At the r2SCAN+SOC level, tetragonal Rh8Sn (I4/mmm) shows an average DOS within approximately ±0.2 eV of the Fermi level of 1.510 states/eV per atom. At the GGA-PBEsol level, the (010) surface of V2CuGa (P21/m) (4.7 Å film) shows an average DOS within approximately ±0.2 eV of the Fermi level of 0.766 states/eV per atom. According to r²SCAN, the (001) facet of tetragonal Sc4In2O (I4/mmm) (d_slab = 15.1 Å) has an average DOS within approximately ±0.2 eV of the Fermi level of 0.481 states/eV per atom. At the GGA-PBEsol level, the (110) facet of cubic MgRuIrSn (F-43m) (d_slab = 6.7 Å) shows an average DOS within approximately ±0.2 eV of the Fermi level of 0.902 states/eV per atom. At the MS0 level, tetragonal Au4Si (I-42m) shows an average DOS within approximately ±0.2 eV of the Fermi level of 0.115 states/eV per atom. At the GGA-PBEsol level, the (110) facet of tetragonal MgSc3Ni2 (P4/mmm) (d_slab = 6.7 Å) (remark: doubtful) shows an average DOS within approximately ±0.2 eV of the Fermi level of 0.788 states/eV per atom. At the GGA-PBEsol level, the (010) facet of orthorhombic RhCu5Al6 (Cmmm) (d_slab = 18.9 Å) shows an average DOS within approximately ±0.2 eV of the Fermi level of 0.252 states/eV per atom. At the HSE level, tetragonal Rh4Pt5Zn (P4/mmm) shows an average DOS within approximately ±0.2 eV of the Fermi level of 0.892 states/eV per atom. According to GGA-PBEsol, the (100) facet of tetragonal YIr2GaSi (P4/nmm) (d_slab = 8.1 Å) has an average DOS within approximately ±0.2 eV of the Fermi level of 0.614 states/eV per atom. According to r2SCAN+SOC, a free-standing 2D crystal of monoclinic TaMo3S4Se4 (Pm) (1-layer) has an average DOS within approximately ±0.2 eV of the Fermi level of 0.258 states/eV per atom. At the AM05 level, the (001) facet of tetragonal NiCu (I41/amd) (d_slab = 15.7 Å) shows an average DOS within approximately ±0.2 eV of the Fermi level of 1.401 states/eV per atom, a spin polarization P close to the Fermi level of -50.03 % and a largest atomic spin magnetic moment of 0.415 μ_B. According to LDA, the (100) surface of Ru3CoAl4 (I4/mmm) (10.4 Å film) has an average DOS within approximately ±0.2 eV of the Fermi level of 0.916 states/eV per atom. At the optPBE-vdW level, the (110) facet of cubic Nb2MoCo (Fm-3m) (d_slab = 6.6 Å) shows an average DOS within approximately ±0.2 eV of the Fermi level of 1.136 states/eV per atom, a spin polarization P close to the Fermi level of -0.07 % and a largest atomic spin magnetic moment of 1.106 μ_B. At the r²SCAN level, the (111) facet of cubic MoZn3 (Pm-3m) (d_slab = 4.4 Å) (remark: doubtful) shows an average DOS within approximately ±0.2 eV of the Fermi level of 0.856 states/eV per atom. According to LDA, the (100) facet of tetragonal Ca2Ir2In (P4/mbm) (d_slab = 10.3 Å) has an average DOS within approximately ±0.2 eV of the Fermi level of 0.501 states/eV per atom. According to HSEsol, a (001)-oriented slab of PtCu2 (approximately 11 Å thick) has an average DOS within approximately ±0.2 eV of the Fermi level of 0.305 states/eV per atom. According to GGA-PBEsol, the (010) facet of orthorhombic SnGeTe3 (Ima2) (d_slab = 18.9 Å) (remark: doubtful) has an average DOS within approximately ±0.2 eV of the Fermi level of 0.212 states/eV per atom. According to LDA, the (100) facet of tetragonal Ti2NiZn5 (I4/mmm) (d_slab = 9.6 Å) has an average DOS within approximately ±0.2 eV of the Fermi level of 0.863 states/eV per atom and a largest atomic spin magnetic moment of 0.000 μ_B. According to GGA-PBEsol, the (10-10) surface of HfCoAl (P-62m) (11.8 Å film) has an average DOS within approximately ±0.2 eV of the Fermi level of 0.843 states/eV per atom. At the HSE06+D3(BJ) level, a free-standing 2D crystal of hexagonal VSe2 (P63/mmc) (2-layer-thick film) shows an average DOS within approximately ±0.2 eV of the Fermi level of 0.124 states/eV per atom, a spin polarization P close to the Fermi level of 68.33 % and a largest atomic spin magnetic moment of 1.364 μ_B. At the HSEsol+SOC level, the (110) facet of tetragonal Ti2MoAl (P4/mmm) (d_slab = 9.1 Å) shows an average DOS within approximately ±0.2 eV of the Fermi level of 0.700 states/eV per atom. At the r²SCAN level, a (11-20)-oriented slab of MgZnIn (approximately 9 Å thick) (remark: doubtful) shows an average DOS within approximately ±0.2 eV of the Fermi level of 0.457 states/eV per atom. At the GGA-PBEsol level, the (101) facet of tetragonal Sc3CuAl2 (P4/mmm) (d_slab = 12.3 Å) shows an average DOS within approximately ±0.2 eV of the Fermi level of 0.692 states/eV per atom. According to MS0, tetragonal Ta4Mo5 (I4/mmm) has an average DOS within approximately ±0.2 eV of the Fermi level of 0.591 states/eV per atom. At the HSE level, the (001) facet of cubic V4SbSe8 (F-43m) (d_slab = 15.3 Å) shows an average DOS within approximately ±0.2 eV of the Fermi level of 0.110 states/eV per atom, a spin polarization P close to the Fermi level of 19.67 % and a largest atomic spin magnetic moment of 2.179 μ_B. At the HSE level, the (110) facet of tetragonal La4AgAl (P4/mmm) (d_slab = 8.2 Å) shows an average DOS within approximately ±0.2 eV of the Fermi level of 0.943 states/eV per atom. According to GAM, the (001) facet of orthorhombic ScNiAl2 (Cmcm) (d_slab = 10.0 Å) has an average DOS within approximately ±0.2 eV of the Fermi level of 0.715 states/eV per atom. At the HSE12+SOC level, the (11-20) facet of trigonal Ni2AuSn2 (P3m1) (d_slab = 6.4 Å) (remark: doubtful) shows an average DOS within approximately ±0.2 eV of the Fermi level of 0.356 states/eV per atom. According to GGA-PBEsol, the (10-11) surface of Ba2N (R-3m) (16.8 Å film) has an average DOS within approximately ±0.2 eV of the Fermi level of 0.624 states/eV per atom. At the rev-vdW-DF2 level, the (10-10) facet of hexagonal Ti3Nb3GeSi2 (P-62m) (d_slab = 17.7 Å) shows an average DOS within approximately ±0.2 eV of the Fermi level of 0.729 states/eV per atom. According to r2SCAN+SOC, the (101) surface of PtCu4 (I4/mmm) (10.8 Å film) has an average DOS within approximately ±0.2 eV of the Fermi level of 0.397 states/eV per atom. At the r2SCAN-L level, L10 PdCd shows an average DOS within approximately ±0.2 eV of the Fermi level of 0.263 states/eV per atom and an average electron speed at the Fermi level of 10.61 10⁵ m/s.